Calculated properties

## Ti10Ga3As3 (space group P-62m, no. 189)
DFT (r2SCAN) results
absorption of a small sphere in water (400 to 700 nm): 17 μm²/μm³
absorption of a small sphere in water (700 to 1350 nm): 4.4 μm²/μm³

## Ti3Ni5 (space group Ibam)
DFT (r2SCAN) results
mean Bader basin volume (Ti): 9.5 Å³
mean Bader basin volume (Ni): 14.1 Å³

## Pd9CuSb2 (space group P4/mmm)
DFT (r2SCAN) results
elastic constant (C11): 205 GPa
elastic constant (C12): 149 GPa
elastic constant (C13): 146 GPa
elastic constant (C33): 200 GPa
elastic constant (C44): 69.3 GPa
elastic constant (C66): 59.5 GPa

## cerium disilicate (space group P21/c, no. 14)
r²SCAN+U shifted to the HSE06 gap results
onset of direct absorption at 1 per μm: 4.72 eV
computed onset above band gap: 0.36 eV
onset of direct absorption at 10 per μm: 8.07 eV
direct absorption at 589 nm: 0.00 per μm
efficiency of an ideal solar cell 0.5 μm thick by direct absorption: 0.0 %

## KTlZn2Cl8 (space group C2/m, no. 12)
r²SCAN+rVV10 results
formation energy: -1.39 eV per atom

## LaIrCuAl5 (space group Imm2, no. 44)
DFT (r2SCAN) results
resistivity times mean free path along worst axis: 21.9 ×10⁻¹⁶ Ω m²

## CrGeON (space group Pmc21, no. 26)
DFT (r2SCAN) results
density: 5.37 g/cm³

## NbPCl10 (space group P-1, no. 2)
r²SCAN+rVV10 results
elastic constant (C44): 8.8 GPa
elastic constant (C55): 7.3 GPa
elastic constant (C66): 5.7 GPa
elastic constant (C14): -0.4 GPa
elastic constant (C15): -0.6 GPa
elastic constant (C16): 0.6 GPa

## TiZn2 (space group Fd-3m, no. 227)
DFT (r2SCAN) results
unscreened plasma energy of free electrons: 4.15 eV
lowest plasmon: 14.24 eV
plasmonic quality −ε1/ε2 at 633 nm: 0.23
sunlight absorbed by an opaque piece: 42 %
daylight through a 10 nm film: 27 %
mean interband ε2 from 800 to 2500 nm: 34

## FrNiCl3 (space group P63/mmc)
r²SCAN+U+rVV10 results
distance to the next valence band of its spin: 0.00 eV

## BaGaF5 (space group C2/c)
DFT (r2SCAN) results
quadrupole coupling size (Ga): 39.3 MHz
highest NQR line (Ga): 21.4 MHz

## strontium iodide (space group Pbca, no. 61)
r²SCAN+rVV10 shifted to the HSE06 gap results
refractive index at long wavelengths: 1.97
electronic permittivity: 3.87
refractive index at 589 nm: 2.02
birefringence at long wavelengths: 0.013
birefringence at 589 nm: 0.013
Abbe number: 24
observed: SrI2 (Pbca): refractive index = 2.05 (at 435 nm, Eu-doped scintillator, at emission maximum)